Calculated properties

Formula, Symmetry, Theory, Remark, ΔE_mix vs. P4mm PbTiO3 and P4mm BaTiO3 [meV per atom]
BaPbTi2O6, No. 107, WC, doubtful: it includes the strain energy of another functional's geometry, 1.616